Simulation summary

formula & symmetry & system & theory & remark & result \\
\hline
α-AlF3 & - & Cr_i center & DD-RSH-CAM & a lower state may be missing; less sure for a partly filled d or f shell; the host's gap may be too wide; the guest may have taken a host atom's site; this method missed its lab check & transition level above valence band (+3/+2) 5.17 eV; transition level below conduction band (+3/+2) 10.34 eV; transition level above valence band (+1/-1) 13.00 eV; transition level below conduction band (+1/-1) 2.52 eV; transition level above valence band (-1/-2) 14.30 eV; transition level below conduction band (-1/-2) 1.22 eV \\
Co atom dissolved interstitially in amorphous Al2O3 & - & ground-state site in each structural model, averaged over models & r2SCAN meta-GGA & not checked against measurements; a learned potential made the glass & transition level above valence band (+2/+1) 2.52 eV; transition level above valence band (+1/-1) 3.62 eV \\
alpha-Al2O3 & R-3c & Mo_Al center & DD-RSH-CAM & less sure for a partly filled d or f shell; a charge may not be stable; an unsure finite-size correction; the host's gap may be too wide & transition level above valence band (-3/-5) 9.77 eV; transition level below conduction band (-3/-5) 0.21 eV \\
InAl7N8 & Cm & Ti_Al center, atomically ordered alloy, substitution at the 4b Wyckoff site, 4 neighbouring N atoms, average site–N distance 1.90 Å & HSE06 hybrid DFT & less sure for a partly filled d or f shell; the host's gap may be too narrow; this method missed its lab check & transition level above valence band (+1/0) 3.28 eV; transition level below conduction band (+1/0) 1.27 eV \\
rutile MgF2 & P42/mnm & interstitial As & G0W0 from r2SCAN + r2SCAN relaxation energies & a lower state may be missing; an unsure finite-size correction; the host's gap may be too narrow; not converged with the cell's size; not checked against measurements & transition level above valence band (+3/+2) 4.96 eV; transition level above valence band (+2/+1) 6.33 eV; transition level above valence band (-2/-3) 10.57 eV \\
alpha-quartz SiO2 & P3221 & interstitial Pt, in its lowest form at each charge & HSE06 hybrid DFT & not checked against measurements & transition level above valence band (+2/+1) 1.91 eV \\
wurtzite GaN & - & Ti_i center, total magnetic moment 0 μB for q = +4 and 1 μB for q = +3 & HISS & an unsure charge correction; this method missed its lab check & transition level above valence band (+4/+3) 0.74 eV; transition level below conduction band (+4/+3) 3.32 eV \\
Au substituting for Pd in freestanding pentagonal-structured monolayer PdS2 & - & - & r2SCAN+rVV10 & such values missed their lab check & transition level above valence band (+1/0) 0.46 eV; transition level below conduction band (+1/0) 0.98 eV; transition level relative to the vacuum level (+1/0) -5.29 eV; transition level above valence band (0/-1) 1.77 eV; transition level below conduction band (0/-1) -0.34 eV; transition level relative to the vacuum level (0/-1) -3.98 eV \\
substitutional defect Au_Se in an unsupported InSe sheet one monolayer thick & - & - & HSE06 hybrid DFT & the same atoms are lower as another defect; such values missed their lab check & transition level above valence band (+1/0) 1.39 eV; transition level below conduction band (+1/0) 0.87 eV; transition level relative to the vacuum level (+1/0) -5.04 eV \\
O on Te's site in free-standing monolayer 2H-MoTe2 & - & - & HSE06 hybrid DFT & the defect holds the carrier little better than the perfect sheet does; such values missed their lab check & transition level above valence band (0/-1) 1.44 eV; transition level below conduction band (0/-1) 0.12 eV; transition level relative to the vacuum level (0/-1) -3.77 eV \\
ZB InP & - & Ta_i center & HSE06 + a hydrogenic model with r2SCAN's band mass & a lower state may be missing; spin-orbit coupling matters here, and is left out; less sure for a partly filled d or f shell; this method missed its lab check & transition level above valence band (+1/0) 1.42 eV; transition level below conduction band (+1/0) 0.00 eV \\
free-standing 1T-HfS2 monolayer with Ru at the Hf site & - & - & rev-vdW-DF2 & such values missed their lab check & transition level above valence band (-1/-2) 1.00 eV; transition level below conduction band (-1/-2) 0.22 eV; transition level relative to the vacuum level (-1/-2) -5.52 eV \\
GaAl3P4 & P-43m & Mo_Al center, ordered alloy & HSE06 hybrid DFT & less sure for a partly filled d or f shell & transition level above valence band (+1/0) 1.27 eV; transition level below conduction band (+1/0) 1.03 eV; transition level above valence band (0/-1) 2.02 eV; transition level below conduction band (0/-1) 0.28 eV \\
sinoite (Si2ON2) & - & As_Si center & DD-RSH-CAM & the host's gap may be too wide; this method missed its lab check & transition level above valence band (+1/-1) 4.88 eV; transition level below conduction band (+1/-1) 3.23 eV; transition level above valence band (-1/-3) 6.77 eV; transition level below conduction band (-1/-3) 1.34 eV \\
Si-I & - & (Fe_i + Zn_Si) complex, total magnetic moment 4 μB for q = 0 and 3 μB for q = -1 & HSE06 hybrid DFT & - & transition level above valence band (0/-1) 0.78 eV; transition level below conduction band (0/-1) 0.36 eV \\
rock-salt MgO & - & Cu_i center & DD-RSH-CAM & a lower state may be missing; less sure for a partly filled d or f shell; the host's gap may be too wide; this method missed its lab check & transition level above valence band (+2/+1) 3.05 eV; transition level below conduction band (+2/+1) 5.47 eV; transition level above valence band (+1/0) 7.96 eV; transition level below conduction band (+1/0) 0.57 eV; transition level above valence band (0/-1) 8.33 eV; transition level below conduction band (0/-1) 0.20 eV \\